- Cd3HgS2Se2 (R-3m, #166): GGA-PBEsol density 7.423 g/cm³, mean distance to the nearest neighbour 2.757 Å, lattice constant a 3.901 Å, lattice constant c 38.70 Å, mean distance from the Hg site to its 6 nearest neighbours 2.830 Å
- NbTi2O6 (P312): r²SCAN density 4.896 g/cm³, mean distance from the Nb site to its 6 nearest neighbours 2.004 Å
- Na3RuF7 (Cm): GGA-PBEsol density 3.292 g/cm³, mean distance to the nearest neighbour 1.992 Å, lattice constant a 7.770 Å, lattice constant b 7.566 Å, lattice constant c 5.925 Å, β of the conventional cell 118.6 °
- InGaTe2 (P3m1): HSE06+D3 density 5.396 g/cm³, mean distance to the nearest neighbour 2.691 Å, lattice constant a 4.200 Å, lattice constant c 17.72 Å, mean distance from the Te site to its 3 nearest neighbours 2.761 Å
- Ga3PAsSb (P3m1, #156): GGA-PBEsol density 5.105 g/cm³, mean distance to the nearest neighbour 2.438 Å, lattice constant a 4.058 Å, lattice constant c 9.964 Å, mean distance from the Ga site to its 4 nearest neighbours 2.490 Å
- C5H5BrIN (P2_1/m, #11): HSE06+D3 density 2.444 g/cm³, mean distance to the nearest neighbour 1.259 Å, lattice constant a 6.952 Å, lattice constant b 6.781 Å, lattice constant c 8.438 Å, β of the conventional cell 102.4 °
- Sr4In2Ge2BiAs (Pm, #6): GGA-PBEsol density 5.413 g/cm³, mean distance to the nearest neighbour 2.937 Å, lattice constant a 7.056 Å, lattice constant b 4.603 Å, lattice constant c 9.546 Å, β of the conventional cell 93.01 °
- palladium disulfide (Pnnm, #58): r²SCAN density 5.315 g/cm³, mean distance to the nearest neighbour 2.161 Å, lattice constant a 4.821 Å, lattice constant b 5.751 Å, lattice constant c 3.843 Å, mean distance from the Pd site to its 6 nearest neighbours 2.517 Å; vs measured: PdS2 (phase not stated): density = 4.92 g/cm³ (phase prepared at 63 kbar, 1450 C, pycnometry)